{"formula": "transition state of the gas-phase protolysis YCp3 + HI → YCp2I + CpH", "case": "singlet pathway", "xc": "ωB97X-D3(BJ)", "Y-C distance (breaking bond) [Å]": 2.70, "Y-C Mayer bond order (breaking bond)": 1.19, "H-I distance (breaking bond) [Å]": 1.74, "H-I Mayer bond order (breaking bond)": 0.67, "Y-I distance (forming bond) [Å]": 3.17, "Y-I Mayer bond order (forming bond)": 0.41}
{"formula": "gaseous Y(vinyl)3", "case": "name: trivinylyttrium", "xc": "ωB97X-D3(BJ)", "Y-C distance (center to ligand) [Å]": 2.310, "smallest C-Y-C angle [degrees]": 118, "largest C-Y-C angle [degrees]": 123}